[r2SCAN] a regular Si-O bond near the interface of amorphous SiO2 on amorphous InGaZnO4 (model 2), 2.1 Å into the amorphous SiO2 from interface 1, total charge 0, reaction: Si-O + HF → Si-F + H-O (remark: one path at one site in one model; may include a change elsewhere in the stack; not checked against measurements): ΔE‡ (forward) = 1.93 eV, barrier height for the reverse reaction = 0.80 eV, reaction energy = 1.13 eV
[LC-ωPBE] near-interface Si dangling bond with two O and one Si back-bonds at SiO2 on Si(110), 1.4 Å into the amorphous SiO2 from interface 1, total charge 0, reaction: Si• + HCl → Si-Cl + H (remark: one path at one site in one model; not checked against measurements): ΔE‡ (forward) = 0.88 eV, barrier height for the reverse reaction = 1.07 eV, reaction energy = -0.20 eV
[r2SCAN+rVV10] C dangling bond on a top-layer C_Si antisite back-bonded to three C atoms near the polar-face SiO2/4H-SiC interface (model 4), 0.9 Å into the 4H-SiC from interface 1, the Si face, (0001), of 4H-SiC against SiO2, total charge 0, reaction: C• + HF → C-F + H (remark: one path at one site in one model; not checked against measurements): ΔE‡ (forward) = 2.44 eV, barrier height for the reverse reaction = 0.77 eV, reaction energy = 1.67 eV
[r2SCAN] SiO2/Si0.75Ge0.25(001) strained to Si, Si dangling bond (backed by two Si and one Ge, a centre of the Pb family) near the interface, 0.9 Å into the Si0.75Ge0.25 from interface 1, total charge 0, reaction: Si-H + H2O → Si-OH + H2 (remark: one path at one site in one model; an end point may not be fully relaxed; the reactants have a lower arrangement; not checked against measurements): ΔE‡ (forward) = 1.39 eV, reaction energy = -0.42 eV